Q: What does hybrid DFT (HSE06) give for the Rh_Ga defect in gallium nitride (charge 0, spin 1, about C3v symmetry, nucleus: Ga with 4 N at 1.94 to 1.96 Å, 3.22 Å from the atom with the most spin, mean of 3 alike) (remark: the isotropic part lacks core polarization)?
A: The smallest-magnitude principal value of the ⁶⁹Ga hyperfine tensor is 16.0 MHz, the intermediate-magnitude principal value of the ⁶⁹Ga hyperfine tensor is 16.4 MHz and the gallium-69 hyperfine parameter along the principal axis of strongest coupling is 20.1 MHz.